Calculated properties

TiV2C3 [P-3m1]
functional: r2SCAN
mass density: 5.54 g/cc
atomisation energy per atom: 6.83 eV/atom
electronic density of states at the Fermi level N(E$_{F}$): 0.473 per eV per atom

Mg2CdGa2Sb2Se3 [Imm2]
functional: r2SCAN
mass density: 4.62 g/cc
decomposition energy ΔE$_{d}$ (compound minus competing phases): 77 meV per atom
atomisation energy per atom: 3.04 eV/atom

orthorhombic CuFe$_{2}$Se$_{3}$ [Pnma, orthorhombic]
functional: r2SCAN
mass density: 5.33 g/cc
decomposition energy ΔE$_{d}$ (compound minus competing phases): 36 meV per atom
atomisation energy per atom: 3.84 eV/atom

tetragonal GeSe$_{2}$ [P4$_{2}$/nmc, tetragonal]
functional: r2SCAN+rVV10
mass density: 4.98 g/cc
decomposition energy ΔE$_{d}$ (compound minus competing phases): 26 meV per atom
atomisation energy per atom: 3.41 eV/atom
experiment: GeSe2 (amorphous): density 4.22 g/cm³; GeSe2 (phase not stated): cohesive energy 3.14 eV per atom (heats of formation)

rhombohedral Lu$_{2}$W$_{3}$O$_{12}$ [R$\bar{3}$c, rhombohedral]
functional: r2SCAN
mass density: 5.08 g/cc
decomposition energy ΔE$_{d}$ (compound minus competing phases): -5 meV per atom
atomisation energy per atom: 6.75 eV/atom

CsBiSb [Fmmm]
functional: r2SCAN+rVV10
mass density: 5.07 g/cc
decomposition energy ΔE$_{d}$ (compound minus competing phases): 124 meV per atom
atomisation energy per atom: 2.33 eV/atom

tetragonal Al$_{2}$Ge$_{7}$Se [I$\bar{4}$m2, tetragonal]
functional: r2SCAN+rVV10
mass density: 4.61 g/cc
decomposition energy ΔE$_{d}$ (compound minus competing phases): 33 meV per atom
atomisation energy per atom: 4.00 eV/atom

PoS2 [R-3m]
functional: r2SCAN+D4
mass density: 5.64 g/cc
decomposition energy ΔE$_{d}$ (compound minus competing phases): -59 meV per atom

rhombohedral BiScO$_{3}$ [R3c, rhombohedral]
functional: r2SCAN
mass density: 7.27 g/cc
atomisation energy per atom: 5.51 eV/atom

orthorhombic InSn$_{2}$TeSe$_{2}$ [Imm2, orthorhombic]
functional: r2SCAN
mass density: 6.14 g/cc
decomposition energy ΔE$_{d}$ (compound minus competing phases): 71 meV per atom
atomisation energy per atom: 3.10 eV/atom
electronic density of states at the Fermi level N(E$_{F}$): 0.12 per eV per atom

hexagonal Be$_{2}$Al [P6$_{3}$/mmc, hexagonal]
functional: r2SCAN
mass density: 2.41 g/cc
decomposition energy ΔE$_{d}$ (compound minus competing phases): 59 meV per atom
atomisation energy per atom: 3.67 eV/atom
electronic density of states at the Fermi level N(E$_{F}$): 0.31 per eV per atom

monoclinic (ClO$_{2}$)PF$_{6}$ [C2/c, monoclinic]
functional: r2SCAN+rVV10
mass density: 2.81 g/cc
decomposition energy ΔE$_{d}$ (compound minus competing phases): -9 meV per atom
atomisation energy per atom: 3.43 eV/atom

rhombohedral Ge$_{2}$Po$_{2}$Te$_{3}$ [R$\bar{3}$m, rhombohedral]
functional: r2SCAN+D4
mass density: 7.19 g/cc
decomposition energy ΔE$_{d}$ (compound minus competing phases): 98 meV per atom
electronic density of states at the Fermi level N(E$_{F}$): 0.063 per eV per atom

rhombohedral MgAl$_{2}$Ti$_{5}$N$_{9}$H$_{2}$ [R3m, rhombohedral]
functional: r2SCAN
mass density: 4.01 g/cc
atomisation energy per atom: 5.64 eV/atom
electronic density of states at the Fermi level N(E$_{F}$): 0.214 per eV per atom

monoclinic Na$_{4}$MoO$_{5}$ [P2$_{1}$/c, monoclinic]
functional: r2SCAN
mass density: 3.77 g/cc
decomposition energy ΔE$_{d}$ (compound minus competing phases): -91 meV per atom
atomisation energy per atom: 4.48 eV/atom

monoclinic Ti$_{3}$O$_{5}$ [C2/m, monoclinic]
functional: r2SCAN
mass density: 4.36 g/cc
decomposition energy ΔE$_{d}$ (compound minus competing phases): 22 meV per atom
atomisation energy per atom: 6.74 eV/atom
electronic density of states at the Fermi level N(E$_{F}$): 0.37 per eV per atom
experiment: Ti3O5 (monoclinic, C2/m): density 4.24 g/cm³ (theoretical density), cohesive energy 6.5978 eV per atom (0 K)

rhombohedral CaGa$_{2}$N$_{2}$ [R$\bar{3}$m, rhombohedral]
functional: r2SCAN
mass density: 5.22 g/cc
decomposition energy ΔE$_{d}$ (compound minus competing phases): 15 meV per atom
atomisation energy per atom: 4.23 eV/atom

Ra2BaCoO4(O2) [C2/c]
functional: r2SCAN+U
mass density: 6.78 g/cc
decomposition energy ΔE$_{d}$ (compound minus competing phases): 50 meV per atom

orthorhombic LiRu$_{7}$N [Imm2, orthorhombic], ISPIN = 1
functional: r2SCAN
mass density: 10.72 g/cc
atomisation energy per atom: 5.67 eV/atom
electronic density of states at the Fermi level N(E$_{F}$): 0.721 per eV per atom

Re8B [P-3m1], no spin
functional: r2SCAN
mass density: 20.09 g/cc
atomisation energy per atom: 7.22 eV/atom
electronic density of states at the Fermi level N(E$_{F}$): 0.736 per eV per atom

monoclinic RbBa$_{3}$O$_{2}$ [P2$_{1}$/m, monoclinic]
functional: r2SCAN
mass density: 2.73 g/cc
decomposition energy ΔE$_{d}$ (compound minus competing phases): 39 meV per atom
atomisation energy per atom: 3.90 eV/atom
electronic density of states at the Fermi level N(E$_{F}$): 0.35 per eV per atom

rhombohedral BiMgSe$_{2}$ [R$\bar{3}$m, rhombohedral]
functional: r2SCAN+rVV10
mass density: 6.29 g/cc
decomposition energy ΔE$_{d}$ (compound minus competing phases): 345 meV per atom
atomisation energy per atom: 3.02 eV/atom
electronic density of states at the Fermi level N(E$_{F}$): 0.59 per eV per atom

trigonal HfTa$_{11}$C$_{6}$ [P31m, trigonal]
functional: r2SCAN
mass density: 14.79 g/cc
decomposition energy ΔE$_{d}$ (compound minus competing phases): 8 meV per atom
atomisation energy per atom: 8.45 eV/atom
electronic density of states at the Fermi level N(E$_{F}$): 0.16 per eV per atom

tetragonal SiOS [P4$_{1}$, tetragonal]
functional: r2SCAN
mass density: 2.23 g/cc
decomposition energy ΔE$_{d}$ (compound minus competing phases): 157 meV per atom
atomisation energy per atom: 5.22 eV/atom